Simulation summary

| formula | system | theory | remark | result |
|---|---|---|---|---|
| aqueous equilibrium C2H6O7P2²⁻ ⇌ C2H5O7P2³⁻ + H⁺ | ligand, in any protonation state: 1-hydroxyethane-1,1-diphosphonate | ωB97M-V/SMD//B3LYP-D4 with no outer waters and a literature proton hydration energy | this method missed its lab check; the method's mean absolute error on like measurements is 3.0 log units | acid ionization constant (pK_a) at 25 °C 8.8; ΔG°_rxn(25 °C) 50.5 kJ/mol |
| interstitial N at the Σ5 (310)[001] symmetric tilt grain boundary in CsCl-type NiAl | 3.86 solute atoms per nm² | r2SCAN + Landauer transport | this method missed its lab check on pure metals' clean boundaries; the solute changed the boundary's structure | RA_doped − RA_clean 0.354 fΩ m²; AR 0.928 fΩ m²; electron reflection coefficient R (mean) 48.1 %; Landauer conductance per unit cross-sectional area 0.5187 ×10¹⁵ S/m² |
| Pca2₁ HfO2 with 6.25% Al on cation sites, compensated by vacancies on 1.56% of O sites | +1% biaxially strained (001) film, disorder represented by a single Hf30Al2O63 SQS, concerted polarization flip along the tetragonal pathway | r2SCAN+rVV10 | not checked against measurements; the tetragonal structure is no minimum here, so the path may pass by others | energy barrier to polarisation reversal, ΔE_b 48.6 meV per formula unit; energy difference between the reversed and initial states at fixed dopant positions 36.1 meV per formula unit; half of the polarisation reversal 2P_s along the c-axis 40.5 μC/cm² |
| gaseous B(NMe2) | name: (dimethylamido)boron | ωB97X-D3(BJ) | - | R_B–N 1.373 angstrom |